{"formula": "2H-YCuO2", "sg": "P63/mmc", "case": "+1.6% biaxial strain in the (10-10) plane, other dimensions held", "xc": "WC", "calculated bandgap energy [eV]": 2.54, "experiment": "unstrained YCuO2 (phase not stated): optical gap 3.5 eV"}
{"formula": "PbSnSi2Te6", "sg": "P312, no. 149", "xc": "HSE06", "calculated bandgap energy [eV]": 0.00}
{"formula": "gold aluminum silicide (AuAl6Si2)", "sg": "P-62m, no. 189", "xc": "HISS", "calculated bandgap energy [eV]": 0.00}
{"formula": "barium magnesium copper arsenide (Ba3Mg2Cu2As4)", "sg": "P-3m1, no. 164", "xc": "PBE0", "calculated bandgap energy [eV]": 1.52}
{"formula": "AlNb5", "sg": "Cmmm", "case": "at 7.5 GPa", "xc": "HISS", "calculated bandgap energy [eV]": 0.00}
{"formula": "RbHI2", "sg": "I4/mcm, no. 140", "xc": "r²SCAN", "calculated bandgap energy [eV]": 4.24}
{"formula": "Al2S2ClBr", "sg": "Cm, no. 8", "case": "(010) in-plane biaxial strain of -1.2%", "xc": "HSE06+D3", "calculated bandgap energy [eV]": 4.45}
{"formula": "Cd3BeTe3Se", "sg": "R3m, no. 160", "xc": "MS2", "calculated bandgap energy [eV]": 1.32}
{"formula": "Ta2Nb2NiPd", "sg": "P4mm", "xc": "HSE06", "calculated bandgap energy [eV]": 0.00}
{"formula": "vanadium molybdenum oxide (V2MoO8)", "sg": "Cmm2, no. 35", "case": "uniaxial strain ∥ [010]: -2.25%, transverse dimensions constant", "xc": "HSE06", "calculated bandgap energy [eV]": 2.26}
{"formula": "magnesium yttrium silicide (Mg2YSi2)", "sg": "P4/mmm, no. 123", "xc": "HSE06", "calculated bandgap energy [eV]": 0.00}
{"formula": "Co2HfSi2", "sg": "I4/mmm", "case": "+1.5% biaxial strain in the (100) plane", "xc": "BLYP", "calculated bandgap energy [eV]": 0.00}
{"formula": "HgNa2Br2I2", "sg": "P1, no. 1", "xc": "HSE06", "calculated bandgap energy [eV]": 3.45}
{"formula": "Ga2Se2Te", "sg": "I41md", "case": "+4.5% biaxial strain in the (100) plane, other dimensions held", "xc": "HSE06", "calculated bandgap energy [eV]": 2.18}
{"formula": "Al3Cu2PdZr2Sc", "sg": "Amm2, no. 38", "xc": "r²SCAN", "calculated bandgap energy [eV]": 0.00}
{"formula": "Rb3CsBr3I", "sg": "Amm2, no. 38", "xc": "GW (G0W0 from HSE06)", "calculated bandgap energy [eV]": 6.41}